[DD-RSH-CAM] InAl7N8 (space group Cm, #8), antimony-on-indium substitution, an ordered alloy: minimum Sb–N interatomic distance in charge state -1 = 2.07 Å, antimony displacement from the lattice site in the -1 charge state = 0.22 Å